[r2SCAN+rVV10 with HSE06 band edges] NaBr(100)/BaZrN2(001) interface: valence offset (film less substrate) = -2.38 eV, conduction offset (film less substrate) = 0.978 eV
[r2SCAN+rVV10 with HSE06 band edges] MgS(100)/In2O3(100) interface: valence offset (film less substrate) = 0.926 eV, conduction offset (film less substrate) = 2.16 eV
[r2SCAN+rVV10 with HSE06 band edges] NaCl(100)/La2O2S(01-11) interface: valence offset (film less substrate) = -1.91 eV, conduction offset (film less substrate) = 0.692 eV
[r2SCAN+rVV10 with HSE06 band edges] CaZrO3(100)/TlBr(110) interface: valence offset (film less substrate) = -1.54 eV, conduction offset (film less substrate) = 2.25 eV
[r2SCAN+rVV10 with HSE06 band edges] R-3c TeO3(01-12) on P2/c InTaO4(010): valence offset (film less substrate) = -0.945 eV, conduction offset (film less substrate) = -3.16 eV
[r2SCAN+rVV10 with HSE06 band edges] ScAlN2(110) [wurtzite (10-10)]/SiGe(110) interface: valence offset (film less substrate) = -2.30 eV, conduction offset (film less substrate) = 0.902 eV
[r2SCAN+rVV10 with HSE06 band edges] Fm-3m LiCl(100) on Fm-3m BaTe(100): valence offset (film less substrate) = -3.02 eV, conduction offset (film less substrate) = 2.83 eV
[r2SCAN+rVV10 with HSE06 band edges] Fm-3m KF(100) on Fd-3m La2Hf2O7(110): valence offset (film less substrate) = -2.13 eV, conduction offset (film less substrate) = 0.367 eV
[r2SCAN+rVV10 with HSE06 band edges] YN(100)/Lu2O3(100) interface: valence offset (film less substrate) = 2.39 eV, conduction offset (film less substrate) = -2.26 eV
[r2SCAN+rVV10 with HSE06 band edges] BiOBr(001)/Cu3NbSe4(100) interface: valence offset (film less substrate) = -2.43 eV, conduction offset (film less substrate) = -1.79 eV
[r2SCAN+rVV10 with HSE06 band edges] Sr3GeO(010)/Nb2O5(111) interface: valence offset (film less substrate) = 4.03 eV, conduction offset (film less substrate) = 0.579 eV
[r2SCAN+rVV10 with HSE06 band edges] BiAlO3(11-20)/LaGaO3(001) interface: valence offset (film less substrate) = 0.341 eV, conduction offset (film less substrate) = -1.48 eV
[r2SCAN+rVV10 with HSE06 band edges] Pm-3m KTaO3(100) on I4/mcm SrS2(112): valence offset (film less substrate) = -2.61 eV, conduction offset (film less substrate) = -1.55 eV
[r2SCAN+rVV10 with HSE06 band edges] Pm-3m KMgF3(100) on I4/mmm K2MgH4(001), fit 2: valence offset (film less substrate) = -4.61 eV, conduction offset (film less substrate) = 0.587 eV
[r2SCAN+rVV10 with HSE06 band edges] BaTe(100)/RbDyO2(10-14) interface, coincidence cell 2 (remark: 4f levels left out): valence offset (film less substrate) = 1.17 eV, conduction offset (film less substrate) = -1.82 eV
[r2SCAN+rVV10 with HSE06 band edges] R-3c Ga2O3(01-12) on R-3 ZnPtF6(01-12): valence offset (film less substrate) = -0.282 eV, conduction offset (film less substrate) = 0.0852 eV